Computed values

crystal; case; theory; mean Bader charge of Eu [e]
Eu-doped m-HfO2 (P21/c), 6.25 cat% Eu, with 1.56% compensating O vacancies; cell and ions relaxed to zero stress, single Hf30Eu2O63 SQS cell; r2SCAN+rVV10; 2.21